DFT results

vdW-DF-cx predicts that scandium silver hafnium selenide (ScAgHfSe<sub>4</sub>) [Imma, #74] (remark: doubtful: it includes the strain energy of another functional's geometry) has a formation energy of -1.18 eV atom⁻¹. DFT-r2SCAN predicts that As substituting for Ge in SrCo3Ge2 [P6/mmm] (1 in 12) has a ΔE<sub>sub</sub> of -0.55 eV. DFT-HSE06 predicts that gallium substituting for hafnium (Ga<sub>Hf</sub>) in dihafnium sulfide (Hf<sub>2</sub>S) [P6<sub>3</sub>/mmc, #194] (1 out of 16) (remark: doubtful: it includes the strain energy of another functional's geometry) has a ΔE<sub>sub</sub> of 1.07 eV. DFT-PBEsol predicts that nickel substituting for gold (Ni<sub>Au</sub>) in intermetallic TiAu<sub>4</sub>Zn<sub>3</sub> [P4/mmm, #123] (1 out of 16) has a ΔE<sub>sub</sub> of 0.11 eV. DFT (LDA) gives a sheet of WMoS4 [Cm] (1 layer) an ionization potential of 6.10 eV. vdW-DF-C09 gives a neutral oxygen vacancy (V<sub>O</sub>) (site 3 of 4) in calcium copper tungsten oxide (CaCuW<sub>2</sub>O<sub>8</sub>) [P-1, #2] (36-atom host supercell) a total spin magnetic moment of the cell of 1 μ_B and a largest local magnetic moment (spin contribution) of 0.437 μ_B. mBEEF gives lanthanum iridium gallium silicide (La<sub>2</sub>Ir<sub>4</sub>GaSi<sub>3</sub>) [P-4m2, #115] a near-Fermi-level density of states (DOS, window half-width ≈ 0.4 eV) of 0.532 states/eV per atom. DFT-r2SCAN gives MgZnO2 [Pna21] a formation energy of -2.30 eV atom⁻¹. PET-MAD-S 1.6 (machine-learned potential) gives GaB<sub>2</sub>N<sub>3</sub> [Amm2, #38] (remark: doubtful: it includes the strain energy of another functional's geometry) a ΔE<sub>mix</sub> vs. P-6m2 BN and P-6m2 GaN of 94.69 meV/atom. BEEF-vdW gives the (100) facet of InAl<sub>2</sub>P<sub>2</sub>As [I-4m2, #119] (slab thickness = 6.0 Å) a conduction band minimum below the vacuum level of 5.02 eV. DFT-HSE06 predicts that a (100) surface slab of intermetallic TiVAl<sub>2</sub> (film thickness ca. 8 Å, Miller indices {110} referred to the underlying tetragonal lattice) has a near-Fermi-level density of states (DOS, window half-width ≈ 0.2 eV) of 0.522 states/eV per atom. DFT-PBEsol gives Ge<sub>2</sub>Si<sub>5</sub>C [Cm, #8] a volume per atom of 18.8 Å3/atom. vdW-DF3-opt2 predicts that ZrTiGe2O8 [I-4] has a computed band gap of 2.66 eV. DFT-r2SCAN gives a neutral N interstitial in Pd15CuIn4 [P4/mmm] (40-atom cell) a near-Fermi-level density of states (DOS, window half-width ≈ 0.4 eV) of 0.697 states/eV per atom. PBEsol+D3(BJ) predicts that the neutral silver self-interstitial (Ag<sub>i</sub>) in NaAg<sub>2</sub>SbBr<sub>6</sub> [R3, #146] (relative to the pure elements, supercell of 30 atoms) (remark: doubtful: it includes the strain energy of another functional's geometry) has a defect formation enthalpy ΔH<sub>f</sub> of 1.66 eV. DFT-PBEsol predicts that barium indium germanide (Ba<sub>3</sub>In<sub>2</sub>Ge<sub>2</sub>) [Immm, #71] has a near-Fermi-level density of states (DOS, window half-width ≈ 0.2 eV) of 0.476 states/eV per atom. DFT-HSE06 gives a neutral iridium-on-copper antisite (Ir<sub>Cu</sub>) in intermetallic IrNiCu<sub>2</sub>Al<sub>4</sub> [Cmm2, #35] (32-atom host supercell) a near-Fermi-level density of states (DOS, window half-width ≈ 0.4 eV) of 0.167 states/eV per atom. r2SCAN+rVV10 predicts that a neutral titanium-on-chromium antisite (Ti<sub>Cr</sub>) in titanium chromium nitride (TiCrN) [P4/nmm, #129] (24-atom host supercell) has a near-Fermi-level density of states (DOS, window half-width ≈ 0.4 eV) of 0.525 states/eV per atom. DFT-HSE06 gives the (110) surface of Y2ZrAs3 [I4/mmm] (5.6 Å film) a work function φ of 3.42 eV. DFT-PBEsol gives a neutral niobium vacancy (V<sub>Nb</sub>) in titanium tantalum niobium carbide (Ti<sub>3</sub>Ta<sub>4</sub>NbC<sub>4</sub>) [P3m1, #156] (48-atom host supercell) a near-Fermi-level density of states (DOS, window half-width ≈ 0.4 eV) of 0.680 states/eV per atom. DFT-HSE06 gives the (11-20) surface of HgZnSSe [R3m] (8.1 Å film) an ionization potential of 6.22 eV. PBEsol+DMFT predicts that copper substituting for silicon (Cu<sub>Si</sub>) in X1-lutetium oxyorthosilicate (1 out of 4) has a largest persistent d-electron local moment in the paramagnet of 0.413 μ_B and a largest instantaneous d-shell magnetic moment of 0.961 μ_B. mBJ predicts that K4CuAgSbBi [Cm] has an electron effective mass m* of 0.44 m₀. r2SCAN+D3(BJ) predicts that Zn substituting for Si in A15 W3Si [Pm-3n] (1 in 8) has a ΔE<sub>sub</sub> of 0.68 eV. rev-vdW-DF2 gives Bi<sub>2</sub>Sb<sub>2</sub>S<sub>2</sub>TeSe<sub>3</sub> [Cm, #8] a mass per unit volume of 6.437 g/cm^3, a mean nearest-neighbor separation of 2.798 Å, a unit-cell parameter a of 19.36 Å, a b of 4.110 Å, a cell parameter along the c axis of 7.125 Å and a β angle of the conventional unit cell of 97.28 °. DFT-r2SCAN predicts that a neutral platinum-on-palladium antisite (Pt<sub>Pd</sub>) (next to 2 Mg, 8 Pd and 2 Pt) in intermetallic Mg<sub>2</sub>Pt<sub>3</sub>Pd<sub>8</sub> [P-1, #2] (26-atom host supercell) has a mean outward NN displacement Δr around the defect of -0.003 Å and a maximum host-atom displacement Δr<sub>max</sub> of 0.018 Å. DFT-r2SCAN gives the (010) facet of indium gallium aluminum arsenide (In<sub>2</sub>GaAl<sub>2</sub>As<sub>5</sub>) [Imm2, #44] (slab thickness = 8.3 Å) a conduction band minimum below the vacuum level of 3.96 eV. r2SCAN+rVV10 gives the (001) surface of perovskite LuGaO3 [Pnma] (10.3 Å film) a computed band gap of 3.19 eV. DFT-PBEsol predicts that silicon substituting for tin (Si<sub>Sn</sub>) (site 2 of 2) in beryllium cadmium tin arsenide (BeCdSn<sub>2</sub>As<sub>4</sub>) [I-4, #82] (1 out of 8) has a ΔE<sub>sub</sub> of -0.06 eV. DFT-HSE06 predicts that yttrium substituting for indium (Y<sub>In</sub>) in TiAl3-type Pd<sub>3</sub>In (20% Y doping) has a near-Fermi-level density of states (DOS, window half-width ≈ 0.4 eV) of 0.266 states/eV per atom. DFT-HSE06 predicts that Sr<sub>4</sub>Pd<sub>4</sub>Au<sub>4</sub>As<sub>4</sub>BiSb<sub>3</sub> [I4mm, #107] has a volume per atom of 23.1 Å3/atom. DFT-HSE06 predicts that a neutral Au vacancy (10-fold site) in CaScAu4Al2 [R-3m] (32-atom cell, from the pure elements) (remark: doubtful: it includes the strain energy of another functional's geometry) has a defect formation enthalpy ΔH<sub>f</sub> of 0.75 eV.